DFT results

Calculations on the interstitial O2 molecule in InGaZnO4 (amorphous) (charge 0, as a triplet O2 molecule, with O bonded to no metal, and O bonded to Zn at 2.46 Å) with DFT-r2SCAN (remark: a learned potential made the glass) yield a bond distance R_O–O of 1.214 angstrom, a highest local vibrational mode frequency of the defect (harmonic, frozen host) of 1516 1/cm and a mean atoms-in-molecules (AIM) charge of that oxygen of -0.07 e.